DFT results

compound	symmetry	theory	remark	result
C5Nb4Ta	R-3m	DFT-r2SCAN	-	shear modulus G 194 GPa; Young's modulus (Y) 482 GPa
Ca3Ni8Y	R3m	DFT-r2SCAN	the magnetic order is undecided	highest magnetic moment on any atom 0.22 μ_B; magnetisation μ0M 0.09 T; absolute DOS spin polarization at EF 33 %; ferromagnetic stabilization energy relative to the lowest competing magnetic order 3 meV per magnetic atom
GaS4Sc6	Cmcm	DFT-PBEsol	-	crystallographic density Dx 3.88 g/cm3; N(EF) 0.57 per eV per atom
FeO3Tl	Pnma	DFT-HSE06	-	magnetization M 0.00 μ_B/atom
Ba2HgO2Cl2	C2/m	DFT-r2SCAN	-	electron effective mass m* 0.69 m₀
chalcopyrite MgP2Sn	-	r²SCAN+rVV10	-	magnetization M 0.00 μ_B/atom
RhSn3Sr3	C2/m	DFT-r2SCAN	-	shear modulus G 22 GPa; Young's modulus (Y) 57 GPa
LaMgGeSi	I41/amd	DFT-r2SCAN	-	shear modulus G 55 GPa; Young's modulus (Y) 132 GPa